First-principles data

Within PBEsol, RbCuScF6 (P312) is found to have a spin polarization near the Fermi level of -100 % and a maximum local spin moment of 0.746 Bohr magnetons.
MoNi7 (Fm-3m) (-4.5% equibiaxial strain in (001)) was studied in PBEsol, where its spin polarization near the Fermi level equals -19.98 %, its maximum local spin moment equals 0.461 Bohr magnetons, its total energy per atom referenced to zero strain equals 47.24 meV/atom and its mean biaxial stress (tension positive) equals -16.51 GPa.
Within PBEsol, MnFe3Pd3Ni (Pmm2) (+2.4% equibiaxial strain in (001)) is found to have a spin polarization near the Fermi level of -54.75 %, a maximum local spin moment of 3.467 Bohr magnetons, a total energy per atom referenced to zero strain of 16.54 meV/atom and a mean biaxial stress (tension positive) of 8.236 GPa.
Within LDA, CoGaGe (P4/nmm) (+2.4% equibiaxial strain in (001)) (remark: doubtful: the smearing may have much effect on the result) is found to have a spin polarization near the Fermi level of -0.72 % and a maximum local spin moment of 0.251 Bohr magnetons.
Within PBEsol, Pr2Fe2O3Se2 (I4/mmm) (-3% equibiaxial strain in (001)) is found to have a spin polarization near the Fermi level of 68.20 %, a maximum local spin moment of 2.445 Bohr magnetons and a mean biaxial stress (tension positive) of -5.522 GPa.
Within PBEsol, U2OsC2 (I4/mmm) (+1.2% biaxial strain in the (001) plane) (remark: doubtful) is found to have a spin polarization near the Fermi level of 6.09 %.
MoFe7 (P-6m2) was studied in PBEsol, where its spin polarization near the Fermi level equals -16.22 %, its G_Hill equals 157.9 GPa, its isotropic Young's modulus in the Voigt–Reuss–Hill (VRH) scheme equals 396.9 GPa, its C11 equals 474.1 GPa, its C12 equals 201.1 GPa and its C13 equals 139.2 GPa.
Ba2Ti2O5 (Pmmm) was studied in vdW-DF-C09 (remark: doubtful), where its spin polarization near the Fermi level equals 19.38 %.